Computed values

hybrid DFT (HSE06) run on WMo2Pt (space group Amm2), Ta substituting for Mo (site 2 of 3), 1 in 16 finished: average DOS within approximately ±0.4 eV of the Fermi level = 0.610 states/eV per atom
OFR2 run on CaRh2GeP (space group I4mm) finished: average DOS within approximately ±0.4 eV of the Fermi level = 0.497 states/eV per atom
hybrid DFT (HSE06) run on Sr4BiTe3 (space group Pm-3m), neutral Te-on-Sr antisite (next to 2 Bi and 4 Te), 32-atom supercell finished: average DOS within approximately ±0.4 eV of the Fermi level = 0.409 states/eV per atom
hybrid DFT (HSE06) run on MoPd5CuAg (space group Fmm2) finished: average DOS within approximately ±0.4 eV of the Fermi level = 0.511 states/eV per atom
DFT (r2SCAN) run on MgLa2GeO6 (space group R-3), neutral missing O atom, 30-atom supercell, elemental reference states finished: E_f = 5.6 eV
DFT (r2SCAN) run on (100) CoPTe surface (space group Pmn21), thickness t = 5.4 Å finished: average DOS within approximately ±0.2 eV of the Fermi level = 0.539 states/eV per atom
hybrid DFT (HSE06) run on PtAgF6 (space group R-3) finished: average DOS within approximately ±0.4 eV of the Fermi level = 0.577 states/eV per atom
DFT (r2SCAN) run on Ag6InAu (space group P4/mmm) finished: volume per atom = 18 Å3/atom
r2SCAN+D3(BJ) run on ordered In0.125Ga0.875Te0.25Se0.75 (space group P3m1), neutral In self-interstitial, 48-atom supercell, elemental reference states finished: E_f = 1.7 eV
DFT-PBEsol run on LiScTe2 (space group Pnnm) finished: directional harmonic mean hole mass ⟨1/mh*⟩⁻¹ = 0.218 m_e
DFT (r2SCAN) run on InAl5Sb6 (space group Pm), Ti substituting for Al (site 3 of 5), 1 in 10 finished: net spin magnetisation per cell = 1 Bohr magnetons, largest on-site spin moment = 0.963 Bohr magnetons
r2SCAN+SOC run on Ba2Al4Si3Ge (space group C222), As substituting for Si (5-fold site), 1 in 9 finished: average DOS within approximately ±0.4 eV of the Fermi level = 0.341 states/eV per atom
PBEsol+DMFT run on barium titanate (BaTiO3) (space group C2/m) finished: highest long-lived on-site d-electron moment in the paramagnetic (PM) phase = 0.000 Bohr magnetons, largest equal-time local magnetic moment of any d shell = 1.208 Bohr magnetons
DFT (r2SCAN) run on Ca3LaTi4O12 (space group Pm), Hf incorporated on the Ti sublattice (site 2 of 2), substituted fraction x = 1/8 finished: cell parameter a = 5.445 Å, unit-cell parameter b = 7.759 Å, length of lattice vector c = 5.524 Å, ⟨d⟩ from the doped site to its 6 NNs = 2.056 Å, relative variation of the volume per atom = 1.760 %
optB88-vdW run on CaAu2In (space group P63/mmc) finished: average DOS within approximately ±0.2 eV of the Fermi level = 0.390 states/eV per atom
HSEsol run on In3NPSb (space group Cm) finished: volume per atom = 24 Å3/atom
PET-OMat-S (machine-learned potential) run on (100) BaRuIrGe2 surface (space group I-4m2), thickness t = 17.1 Å finished: E_surf = 1.2 J m-2
DFT (LDA) run on (001) AlSiP3 surface (space group Pnma), thickness t = 9.1 Å (remark: doubtful: it includes the strain energy of another functional's geometry) finished: E_surf = 0.9 J m-2
DFT (r2SCAN) run on HfSn2SiO8 (space group I-4m2), neutral missing Sn atom (8-fold site), 48-atom supercell finished: net spin magnetisation per cell = 4 Bohr magnetons, largest on-site spin moment = 0.399 Bohr magnetons
mTASK run on (0001) Mg2PtSn surface (space group P63/mmc), thickness t = 4.2 Å (remark: doubtful) finished: work function Φ = 1.8 eV
WC run on SrAgCu (space group P-6m2) finished: computed band gap Eg = 0.0 eV
hybrid DFT (HSE06) run on (10-10) YZrP2 surface (space group R-3m), thickness t = 6.6 Å finished: work function Φ = 3.8 eV
hybrid DFT (HSE06) run on (010) La3Co2Ge4 surface (space group C2/m), thickness t = 8.3 Å finished: computed band gap Eg = 0.0 eV
DFT (r2SCAN) run on (10-10) TaFeB surface (space group P-62m), thickness t = 5.1 Å (remark: doubtful) finished: work function Φ = 3.8 eV